Computed values

Task: estimate the r2SCANh result for Zn15PtO16 in Cm, monoclinic.
Answer: net spin moment 0.00 Bohr magnetons per atom